compound, space group, theory, magnetic moment [μ_B/atom]
K3MoO5, P4/nmm, r²SCAN+U, 0.00
CsTlMgSnO4, R3, DFT-HSE06, 0.00
BaYThSnNS, P4/nmm, r²SCAN+rVV10, 0.00
Co3Ir2Ga4Al2, P-3m1, DFT-PBEsol, 0.00
ScSBr, R3m, HSE06+D3, 0.00
Cs2Mg2AlSbTe3, Cm, HSE06+D3, 0.00
Be2BPN4, P2_1/c, DFT-r2SCAN, 0.00
Zr3Cu3GeSi2, Fmmm, DFT-r2SCAN, 0.00